Simulation summary

* cerium-doped HfO2, orthorhombic, space group Pbcn (No. 60), 12.5% cation-site doping, coherent with the (001) plane of the polar phase at -2% biaxial strain, in its own most stable orientation, one SQS supercell (Hf28Ce4O64): r2SCAN+rVV10 ECN of Ce 6.1, mean interatomic distance from Ce to its bonded neighbors 2.255 Å, ECN of Hf 5.8, mean interatomic distance from Hf to its bonded neighbors 2.080 Å, ECN of O 2.9, mean interatomic distance from O to its bonded neighbors 2.094 Å